ZrCuIn2 in P4/mmm was studied in r²SCAN, where its nearest neighbours (Cu–In) equals 3.00 Å and its nearest neighbours (Zr–In) equals 3.00 Å. GeO2 in R32 was studied in r²SCAN, where its mean Bader charge (Ge) equals 2.56 e and its mean Bader charge (O) equals -1.28 e. Within r²SCAN, Cu2Ag5 in I4/mmm is found to have an elastic constant (C11) of 163 GPa, an elastic constant (C12) of 75.1 GPa, an elastic constant (C13) of 105 GPa, an elastic constant (C33) of 130 GPa, an elastic constant (C44) of 50.9 GPa and an elastic constant (C66) of 29.7 GPa. K4GaBr7 in C2 was studied in r2SCAN+rVV10 shifted to the HSE06 gap, where its onset of direct absorption at 1 per μm equals 4.08 eV, its calculated onset above band gap equals 0.13 eV, its onset of direct absorption at 10 per μm equals 4.41 eV, its direct absorption at 589 nm equals 0.00 per μm and its efficiency of an ideal solar cell 0.5 μm thick by direct absorption equals 0.0 %. Within r2SCAN+rVV10, BaAlPbH in P3m1 is found to have a mean electron effective mass of 0.13 electron masses. CsHgVBr6 in C2 was studied in r2SCAN+U+rVV10, where its hole mass (along b) equals 7.3 m_e and its hole mass (normal to the bc plane) equals 21 m_e. Within r2SCAN+rVV10, half-Heusler YbPtBi is found to have a band centre from the Fermi level (filled shells, Bi 6s) of -11.04 eV, an electrons per atom (filled shells, Bi 6p) of 3.3 and a band centre from the Fermi level (filled shells, Bi 6p) of -2.80 eV. VPd5Zn4 in P4/mmm was studied in r²SCAN, where its mean Bader charge (V) equals 1.04 e, its mean Bader charge (Pd) equals -0.57 e and its mean Bader charge (Zn) equals 0.46 e.